At the DFT-PBEsol level, a (100)-cut slab of zirconium titanium arsenide (ZrTiAs) (thickness of about 8 Å, with substitution of the outermost Ti by Ta) shows a mean distance to the nearest neighbour of 2.684 Å, a height between the outermost atoms of 5.980 Å and a distance from a replaced site to the nearest atom of the rest of the film of 2.617 Å.